DFT results

Calculations on NiCp2 adsorbed on Ni-terminated δ-Ni2Si(100) (axes b < a < c) precovered with 6.4 CH3 per nm² (A = 1.57 nm²) with rev-vdW-DF2 yield a shortest bond from adsorbate C to surface Ni of 2.07 Å, a longest Ni-C bond length within the adsorbate of 2.18 Å and a longest C-C bond length within the adsorbate of 1.47 Å. With rev-vdW-DF2, we obtain for CHC(C)C adsorbed on Ni(111) a shortest bond from adsorbate C to surface Ni of 1.83 Å, a longest C-C bond length within the adsorbate of 1.49 Å and a C-H bond length within the adsorbate of 1.10 Å. Calculations on CHCHCHC adsorbed on the Al/Ni-terminated NiAl(110) surface with rev-vdW-DF2 yield a shortest bond from adsorbate C to surface Ni of 1.95 Å, a shortest bond from adsorbate C to surface Al of 2.11 Å, a longest C-C bond length within the adsorbate of 1.44 Å and a C-H bond length within the adsorbate of 1.10 Å.